DFT results

Formula  Symmetry  Case  Method  Remark  Result
SrLaAg2Ge2  P-3m1, trigonal  -  PBEsol  -  lowest optical phonon at the zone centre (negative if imaginary) 55.88 cm⁻¹
Ca2La4Sn2CN  I4/mmm, tetragonal  -  PBEsol  -  lowest optical phonon at the zone centre (negative if imaginary) 41.67 cm⁻¹
NbO  Pm-3m, cubic  +3% biaxial strain in the (110) plane  SevenNet-0 (machine-learned potential)  -  lowest optical phonon at the zone centre (negative if imaginary) 45.13 cm⁻¹
CdPbF6  R-3, rhombohedral  +3% biaxial strain in the (0001) plane, other dimensions held  PBEsol  -  lowest optical phonon at the zone centre (negative if imaginary) 76.66 cm⁻¹
HgPbS2  P-4m2, tetragonal  at 1.5 GPa  PBE0+SOC  -  lowest optical phonon at the zone centre (negative if imaginary) 14.11 cm⁻¹
RbNa5P2  P3m1, trigonal  -  r2SCAN  -  lowest optical phonon at the zone centre (negative if imaginary) 56.98 cm⁻¹
Ca2InPN4  Pmn2_1, orthorhombic  -  r2SCAN+D4  -  lowest optical phonon at the zone centre (negative if imaginary) 78.19 cm⁻¹; mean electronic relative permittivity 5.220; long-wavelength refractive index (mean over directions) 2.285
LaNi2Ga2  I4/mmm, tetragonal  -  PET-OMat-S (machine-learned potential)  -  lowest optical phonon at the zone centre (negative if imaginary) -27.77 cm⁻¹
TiMoRu6  P4/mmm, tetragonal  -  PET-OMat-S (machine-learned potential)  -  lowest optical phonon at the zone centre (negative if imaginary) 112.6 cm⁻¹
Ge3Si  P-4m2, tetragonal  at 2 GPa  PBEsol  -  lowest optical phonon at the zone centre (negative if imaginary) 75.67 cm⁻¹
TiNbAl  P6_3/mmc, hexagonal  -  MACE-MPA-0 (machine-learned potential)  -  lowest optical phonon at the zone centre (negative if imaginary) 88.62 cm⁻¹
V2MoCu  P4/nmm  -  MACE-MPA-0 (machine-learned potential)  -  lowest optical phonon at the zone centre (negative if imaginary) 58.01 cm⁻¹
Cd5S4Te  R3m, rhombohedral  -  Stillinger-Weber (force field)  -  lowest optical phonon at the zone centre (negative if imaginary) 43.06 cm⁻¹
Y2Se3  Fddd, orthorhombic  on the lattice of Y2S3  MACE-MPA-0 (machine-learned potential)  -  lowest optical phonon at the zone centre (negative if imaginary) 42.43 cm⁻¹
Sr2SeF2  I4/mmm, tetragonal  -  LDA  -  lowest optical phonon at the zone centre (negative if imaginary) 100.4 cm⁻¹
NaBrF2  P63/mmc  -  LDA  -  lowest optical phonon at the zone centre (negative if imaginary) -49.02 cm⁻¹
Sc4Y3N7  Immm, orthorhombic  -  r2SCAN  -  lowest optical phonon at the zone centre (negative if imaginary) 107.9 cm⁻¹; mean lattice thermal conductivity at 300 K 8.911 W/(m K); mean lattice thermal conductivity at 300 K with a single isotope of each element 8.912 W/(m K)
Ga2AlN3  P31m  -  PBEsol  -  lowest optical phonon at the zone centre (negative if imaginary) 156.1 cm⁻¹; mean lattice thermal conductivity at 300 K 118.0 W/(m K); lattice thermal conductivity across the c axis at 300 K 120.6 W/(m K); lattice thermal conductivity along the c axis at 300 K 112.9 W/(m K); mean lattice thermal conductivity at 300 K with a single isotope of each element 125.7 W/(m K)
HgSn4SeTe4  I4mm, tetragonal  -  PBEsol  doubtful: the cells may differ in a second way, such as a distortion that only some of them made, so their differences needn't come from the stated change  lowest optical phonon at the zone centre (negative if imaginary) -32.34 cm⁻¹
CaGaH5  P21  +2% biaxial strain in the (001) plane  PBEsol  -  lowest optical phonon at the zone centre (negative if imaginary) 53.67 cm⁻¹
PbBrI  R-3m  +1% biaxial strain in the (0001) plane  LDA  -  lowest optical phonon at the zone centre (negative if imaginary) 18.69 cm⁻¹
Ni7Hg  Fm-3m, cubic  -  PBEsol  -  lowest optical phonon at the zone centre (negative if imaginary) 90.25 cm⁻¹
KSc2NbO6  C2/m  -  PBEsol  -  lowest optical phonon at the zone centre (negative if imaginary) -114.2 cm⁻¹; mean electronic relative permittivity 4.652; long-wavelength refractive index (mean over directions) 2.157
WGaAl2  I4/mmm  -  MACE-MPA-0 (machine-learned potential)  -  lowest optical phonon at the zone centre (negative if imaginary) 109.3 cm⁻¹
Mg3Y6Cu2Ni  Cmmm, orthorhombic  -1% biaxial strain in the (010) plane  PBEsol  -  lowest optical phonon at the zone centre (negative if imaginary) 62.39 cm⁻¹
ZrTiPt  I4mm, tetragonal  -  PBEsol  -  lowest optical phonon at the zone centre (negative if imaginary) 120.8 cm⁻¹; resistivity from phonons at 300 K (in the basal plane) 23.86 μΩ cm; resistivity from phonons at 300 K (along c) 30.87 μΩ cm; electron-phonon coupling constant λ 0.491; electrons' mean free path at 300 K 5.307 nm
Cd3HgSTe3  P3m1, trigonal  -0.5% uniaxial strain along [11-20]  Stillinger-Weber (force field)  -  lowest optical phonon at the zone centre (negative if imaginary) 33.80 cm⁻¹
AuNCO  Cmcm, orthorhombic  -  rVV10  -  lowest optical phonon at the zone centre (negative if imaginary) 26.60 cm⁻¹
SrCu2P4  I4/mmm  -  PET-MAD-S 1.6 (machine-learned potential)  -  lowest optical phonon at the zone centre (negative if imaginary) 64.00 cm⁻¹
Co2AlSi  Fm-3m, cubic  +0.8% biaxial strain in the (110) plane  PBEsol  -  lowest optical phonon at the zone centre (negative if imaginary) 227.5 cm⁻¹
BaMgO2  P4/nmm  -  SevenNet-l3i5 (machine-learned potential)  -  lowest optical phonon at the zone centre (negative if imaginary) 76.37 cm⁻¹
BaSnSb2O8  P-3m1, trigonal  -  PBEsol+D3(BJ)  -  lowest optical phonon at the zone centre (negative if imaginary) -114.1 cm⁻¹; mean electronic relative permittivity 3.770; long-wavelength refractive index (mean over directions) 1.942; birefringence (extraordinary less ordinary index) -0.072